DFT results

crystal	space group	case	method	remark	surface energy γ [J m-2]
BaTlSb	P6_3mc	(11-20)-oriented surface, film thickness 9.7 Å	DFT (r2SCAN)	-	0.44
Mg2Ga	P6_3/mmc	(0001)-oriented surface, film thickness 21.6 Å	WC	doubtful: it includes the strain energy of another functional's geometry	0.64
Rh2In2Sn	P4/mbm	(1 0 0)-oriented surface, film thickness 7.1 Å	vdW-DF-cx	doubtful: it includes the strain energy of another functional's geometry	1.46
Zr3In2Al	P4/mmm	(110) surface, 6.5 Å film	DFT (LDA)	doubtful: it includes the strain energy of another functional's geometry	1.65
Ni2CuSb	Fm-3m	(1 1 0)-oriented surface, film thickness 6.3 Å	DFT (r2SCAN)	-	1.13
CoNi2Te2	Ibam	(0 1 0)-oriented surface, film thickness 5.2 Å	HISS	doubtful: it includes the strain energy of another functional's geometry	0.45
SnS	P4/nmm	(001) surface, 11.8 Å film	HISS	doubtful: it includes the strain energy of another functional's geometry	-0.16
NbNiAl2	I-4m2	(100) surface, 5.7 Å film	MS1	doubtful: it includes the strain energy of another functional's geometry	2.02
FeCo5Al4	P4/mmm	(1 1 0)-oriented surface, film thickness 6.0 Å	PET-OMat-S (machine-learned potential)	-	2.15
LaCrAs2	R-3m	(11-20)-oriented surface, film thickness 4.0 Å	hybrid DFT (HSE06)	doubtful: it includes the strain energy of another functional's geometry	0.97
HgP2	Cm	(11-20)-oriented surface, film thickness 8.3 Å	MS-PBEl	doubtful: it includes the strain energy of another functional's geometry	0.46
palladium sulfide (PdS)	P4_2/mmc	(1 0 1)-oriented surface, film thickness 6.0 Å	r2SCAN+rVV10	-	0.87